Calculations on Cd4Zn2Se3Te3 (space group Cm) (-1.2% uniaxial strain along [010]) with PET-OMAD-S+D3(BJ) (machine-learned potential) yield a strain energy of 0.614 meV atom⁻¹ and a σ_uniaxial (tensile > 0) of -0.571 GPa.